{"compound": "IrBi4O9", "space_group": "P1", "method": "r2SCAN meta-GGA", "bulk modulus [GPa]": 77}
{"compound": "Ti2C", "space_group": "Fd-3m", "method": "r2SCAN meta-GGA", "bulk modulus [GPa]": 148}
{"compound": "Fr5Sr3PtBi3", "space_group": "Pmn21", "method": "r²SCAN+rVV10", "bulk modulus [GPa]": 18}
{"compound": "Zn2InAsN4", "space_group": "Pc", "method": "r2SCAN meta-GGA", "bulk modulus [GPa]": 160}
{"compound": "Fe4VTi3Sb4", "space_group": "P-43m", "method": "r2SCAN meta-GGA", "bulk modulus [GPa]": 97}
{"compound": "Ca10Cs5Br2Cl2F21", "space_group": "C2", "method": "DFT (PBEsol)", "bulk modulus [GPa]": 48}
{"compound": "Cr4CH2", "space_group": "Pbam", "system": "nonmagnetic calculation", "method": "r2SCAN meta-GGA", "bulk modulus [GPa]": 278}
{"compound": "V2YO5", "space_group": "P21/c", "method": "r²SCAN+U", "bulk modulus [GPa]": 173}